Simulation summary

| Formula | Space group | Case | Theory | Remark | Result |
|---|---|---|---|---|---|
| Hf4SSe7 | Pm | Ta substituting for Hf (site 3 of 4), 1 in 8 | DFT-LDA | doubtful: the moment doesn't fit the electron count, so bands are partly filled on this k-mesh | net spin moment of the cell 0.553 μB; largest spin moment on one atom 0.210 μB |
| MnRh2S4 | I41/amd | Al substituting for Rh, 1 in 8 | BEEF-vdW | - | net spin moment of the cell 0.001 μB; largest spin moment on one atom 4.059 μB |
| 24R-CSi | - | F$_{\mathrm{C}}$ center (site 1 of 8), 4.17% F substitution | GGA-PBEsol | doubtful | net spin moment of the cell 0.245 μB; largest spin moment on one atom 0.016 μB |
| MgCd4S5 | Cm | Cl substituting for S (site 2 of 5), 1 in 15 | HSE | doubtful | net spin moment of the cell 0.000 μB; largest spin moment on one atom 0.000 μB |
| MgP$_4$Si$_2$Zn | I$\bar{4}$, #82 | Au$_{\mathrm{Mg}}$ center, 1 in every 5 substituted | DFT-LDA | doubtful | net spin moment of the cell 0.246 μB; largest spin moment on one atom 0.039 μB |
| Br$_5$Cs$_2$Tl$_3$ | C2/m, #12 | Se$_{\mathrm{Br}}$ center (next to 2 Tl), 1 in every 15 substituted | r²SCAN | - | net spin moment of the cell 1 μB; largest spin moment on one atom 0.419 μB |
| AuCrF$_6$ | R$\bar{3}$, #148 | V$_{\mathrm{Cr}}^{0}$ center, 32 atoms per supercell | r²SCAN+rVV10 | - | net spin moment of the cell 4 μB; largest spin moment on one atom 2.049 μB |
| L12 MnPt3 | Pm-3m | Al substituting for Pt, 1 in 24 | HSE12 | doubtful | net spin moment of the cell 39.66 μB |
| CoLi$_6$O$_4$ | P4$_2$/nmc, #137 | As$_{\mathrm{O}}$ center, 1 in every 16 substituted | r²SCAN | - | net spin moment of the cell 13 μB; largest spin moment on one atom 2.587 μB |
| Heusler Co$_2$MnSi | - | Sc$_{\mathrm{Co}}$ center, 1 in every 16 substituted | GGA-PBEsol | - | net spin moment of the cell 39.95 μB; largest spin moment on one atom 2.973 μB |
| CdMg$_2$Te$_6$Zn$_3$ | P1, #1 | In$_{\mathrm{Mg}}$ center (site 2 of 2), 1 in every 4 substituted | GGA-PBEsol | doubtful | net spin moment of the cell 0.302 μB; largest spin moment on one atom 0.065 μB |
| K$_2$Li$_2$O$_4$Rh | C2/m, #12 | Na$_{\mathrm{Li}}$ center, 25% Na substitution | optB88-vdW | - | net spin moment of the cell 2 μB; largest spin moment on one atom 0.564 μB |
| In3Ga4AlSb8 | Cm | neutral Ga vacancy (site 4 of 4), 48-atom cell | r²SCAN+rVV10 | - | net spin moment of the cell 0.936 μB; largest spin moment on one atom 0.191 μB |
| chalcopyrite AgGaSe$_2$ | I$\bar{4}$2d, #122 | Au$_{\mathrm{Ga}}$ center, 1 in every 8 substituted | DFT-LDA | doubtful | net spin moment of the cell 0.001 μB |
| Cu$_3$FrS$_2$ | P$\bar{3}$m1, #164 | O$_{\mathrm{i}}^{0}$ center, 36 atoms per supercell | mBEEF | - | net spin moment of the cell 1.943 μB; largest spin moment on one atom 0.442 μB |
| CaH$_2$O$_2$ | P2$_1$/c, #14 | V$_{\mathrm{H}}^{0}$ center (site 2 of 2), 40 atoms per supercell | GGA-PBEsol | - | net spin moment of the cell 1 μB; largest spin moment on one atom 0.649 μB |
| LuO$_8$P$_2$Rb$_3$ | P$\bar{3}$m1, #164 | V$_{\mathrm{Rb}}^{0}$ center (7-fold site), 42 atoms per supercell | r²SCAN-L | - | net spin moment of the cell 1 μB; largest spin moment on one atom 0.102 μB |
| B$_3$Ca$_4$LaO$_{10}$ | Cm, #8 | Cl$_{\mathrm{O}}$ center (site 2 of 6), 1 in every 20 substituted | r²SCAN+D3(BJ)-ATM | - | net spin moment of the cell 1 μB; largest spin moment on one atom 0.118 μB |
| GdVO4 | I41/amd | Si substituting for O, 1 in 24 | GGA-PBEsol | - | net spin moment of the cell 43.97 μB; largest spin moment on one atom 6.882 μB |
| Si7CGe6 | R3 | neutral F interstitial, 28-atom cell | WC | doubtful | net spin moment of the cell 0.001 μB; largest spin moment on one atom 0.000 μB |
| Ba$_2$LaO$_6$Ru | R$\bar{3}$, #148 | In$_{\mathrm{Ru}}$ center, 1 in every 4 substituted | r²SCAN | not the ground state; doubtful | net spin moment of the cell 7 μB |
| Mo$_3$Ni$_2$O$_8$ | P6$_3$mc, #186 | Ga$_{\mathrm{Ni}}$ center (4-fold site), 1 in every 4 substituted | LDA+U | doubtful: the moment doesn't fit the electron count, so bands are partly filled on this k-mesh | net spin moment of the cell 6.384 μB; largest spin moment on one atom 1.664 μB |
| 1T-Se$_2$Sn | P$\bar{3}$m1, #164 | P$_{\mathrm{Sn}}$ center, 1 in every 9 substituted | r²SCAN+D3(BJ) | doubtful | net spin moment of the cell 0.481 μB; largest spin moment on one atom 0.073 μB |
| AgBaSSe$_2$Y | Cmcm, #63 | Y$_{\mathrm{Ag}}^{0}$ center, 36 atoms per supercell | r²SCAN | doubtful: the moment doesn't fit the electron count, so bands are partly filled on this k-mesh | net spin moment of the cell 1.25 μB; largest spin moment on one atom 0.245 μB |